{"compound": "GaAlGe", "space_group": "F-43m", "system": "(110) surface, 6.6 Å film", "method": "LDA", "remark": "doubtful: it includes the strain energy of another functional's geometry", "surface energy [J/m2]": 0.8}
{"compound": "tetragonal Ni4Al (0 0 1)", "space_group": "I4/m", "system": "5.3 Å thick", "method": "HISS", "work function [eV]": 4.7}
{"compound": "tetragonal Y4Al2O (1 0 0)", "space_group": "I4/mmm", "system": "6.8 Å thick", "method": "SOGGA", "remark": "doubtful: it includes the strain energy of another functional's geometry", "surface energy [J/m2]": 1.2}
{"compound": "tetragonal ThCl4 (1 0 0)", "space_group": "I41/a", "system": "9.7 Å thick", "method": "HSE06", "ionization energy [eV]": 9.2}
{"compound": "Bi2Si3O9", "space_group": "P63/m", "system": "Be substituting for Bi, 1 in 4", "method": "HSE06", "remark": "doubtful: it includes the strain energy of another functional's geometry", "substitution energy [eV]": 0.7}
{"compound": "Zr3Fe", "space_group": "P4/mmm", "method": "PBEsol+DMFT", "largest lasting moment of a d shell in the paramagnet [μB]": 0.570, "largest instantaneous moment of a d shell [μB]": 1.772}
{"compound": "hexagonal Co3Si", "space_group": "P63/mmc", "method": "HISS", "density of states within about 0.4 eV of the Fermi level [states/eV per atom]": 0.466}
{"compound": "hexagonal La6RhSn2 (10-10)", "space_group": "P-62m", "system": "14.7 Å thick", "method": "SOGGA", "remark": "doubtful: it includes the strain energy of another functional's geometry", "surface energy [J/m2]": 1.0}
{"compound": "ZnVO3", "space_group": "Cmcm", "system": "(010) surface, 20.3 Å film", "method": "LDA", "largest spin moment on one atom [μB]": 1.121}
{"compound": "trigonal InAl5AsSb5", "space_group": "P3m1", "system": "Cd-for-Al substitution (Cd_Al) (site 1 of 5), sublattice concentration 1/20", "method": "r2SCAN", "calculated gap between filled and empty levels [eV]": 0.000}
{"compound": "hexagonal Zr3Ti3GaSb2", "space_group": "P-62m", "system": "Bi-for-Sb substitution (Bi_Sb), sublattice concentration 1/6", "method": "r2SCAN+SOC", "remark": "doubtful: it includes the strain energy of another functional's geometry", "substitution energy [eV]": 1.1}
{"compound": "tetragonal PtTe", "space_group": "P42/mmc", "method": "r2SCAN+SOC", "remark": "doubtful: it includes the strain energy of another functional's geometry", "energy of formation [eV/atom]": -0.3}
{"compound": "monoclinic KEuPdO3", "space_group": "C2/m", "method": "HISS", "net moment [μB/atom]": 1.0}
{"compound": "tetragonal Zn3S2Se", "space_group": "P-4m2", "system": "Bi-for-Se substitution (Bi_Se), sublattice concentration 1/8", "method": "PBEsol", "remark": "doubtful", "net spin moment of the cell [μB]": 0.333, "largest spin moment on one atom [μB]": 0.077}
{"compound": "CdPb3SSeTe2", "space_group": "Fmmm", "method": "PET-OMAD-S (machine-learned potential)", "shear modulus (Hill average) [GPa]": 19.68, "Young's modulus (Hill average) [GPa]": 50.22, "highest zone-centre vibration of the computed cell [cm⁻¹]": 231.1, "Poisson's ratio (Hill average)": 0.276, "longitudinal speed of sound in a polycrystal [km/s]": 2.895, "transverse speed of sound in a polycrystal [km/s]": 1.611}
{"compound": "monoclinic Zr2IrP (0 0 1)", "space_group": "P21/m", "system": "7.1 Å thick", "method": "LDA", "density of states within about 0.2 eV of the Fermi level [states/eV per atom]": 0.475}
{"compound": "Sr2Ir4InSb3", "space_group": "C222", "system": "Ga substituting for Sb (4-fold site), 1 in 9", "method": "SOGGA11", "density of states within about 0.4 eV of the Fermi level [states/eV per atom]": 0.551}
{"compound": "orthorhombic NiAgIn2", "space_group": "Imm2", "method": "PET-OMat-S (machine-learned potential)", "shear modulus (Hill average) [GPa]": 29.45, "Young's modulus (Hill average) [GPa]": 77.46, "Poisson's ratio (Hill average)": 0.315, "longitudinal speed of sound in a polycrystal [km/s]": 3.578, "transverse speed of sound in a polycrystal [km/s]": 1.859, "elastic Debye temperature [K]": 230.9}
{"compound": "rhombohedral MgZr2N", "space_group": "R3m", "method": "PBEsol", "elastic constant C13 [GPa]": 60.69, "elastic constant C33 [GPa]": 168.8, "elastic constant C44 [GPa]": 38.80, "Poisson's ratio (Hill average)": 0.278, "longitudinal speed of sound in a polycrystal [km/s]": 5.710, "transverse speed of sound in a polycrystal [km/s]": 3.166}
{"compound": "WMoCrC3", "space_group": "P3m1", "method": "r2SCAN", "volume [Å³/atom]": 10}
{"compound": "monoclinic Ag2GaAl6 (1 0 0)", "space_group": "C2/m", "system": "16.9 Å thick", "method": "WC", "work function [eV]": 4.1}
{"compound": "α-BaZrP2O8", "system": "neutral native O interstitial (O_i), pure-element reservoirs, 36-atom supercell", "method": "r2SCAN", "defect formation energy [eV]": 1.8}
{"compound": "cubic NbIr3 (3 1 1)", "space_group": "Pm-3m", "system": "7.0 Å thick", "method": "PBEsol", "work function [eV]": 4.7}
{"compound": "Sr2SbBr", "space_group": "I41/amd", "system": "(101) surface, 5.8 Å film", "method": "HSE12", "electron affinity [eV]": 1.5}
{"compound": "orthorhombic LaRhSn2 (1 0 0)", "space_group": "Cmcm", "system": "6.8 Å thick", "method": "r2SCAN", "mean distance to the nearest neighbour [Å]": 2.742, "distance between the film's outermost nuclei [Å]": 4.967, "shortest distance between two atoms [Å]": 2.544}
{"compound": "CaAg2", "space_group": "Imma", "system": "Y substituting for Ca, 1 in 8", "method": "optB86b-vdW", "density of states within about 0.4 eV of the Fermi level [states/eV per atom]": 0.457}
{"compound": "monoclinic NbSn2S4Se2", "space_group": "C2/m", "system": "ultrathin sheet, number of layers: 2", "method": "rVV10", "density of states within about 0.2 eV of the Fermi level [states/eV per atom]": 0.241}
{"compound": "4H-Ag", "space_group": "P63/mmc", "system": "(10-11) surface, 6.6 Å film", "method": "PBEsol", "density of states within about 0.2 eV of the Fermi level [states/eV per atom]": 0.331}
{"compound": "trigonal Pt2Pd7 (11-20)", "space_group": "P-31m", "system": "9.5 Å thick", "method": "r2SCAN+D3(BJ)", "surface energy [J/m2]": 2.3}
{"compound": "Mn2Co2SiGe", "space_group": "P-6m2", "system": "(11-20) surface, 6.0 Å film", "method": "PBEsol", "net moment [μB/atom]": 1.1}
{"compound": "Ba5Ta2Nb2O15", "space_group": "P3m1", "method": "PBEsol", "volume [Å³/atom]": 14}
{"compound": "tetragonal Zr4MoIr3", "space_group": "I4/mmm", "system": "Fe-for-Ir substitution (Fe_Ir) (site 2 of 2), sublattice concentration 1/12", "method": "PBEsol+DMFT", "largest lasting moment of a d shell in the paramagnet [μB]": 0.827, "largest instantaneous moment of a d shell [μB]": 1.900}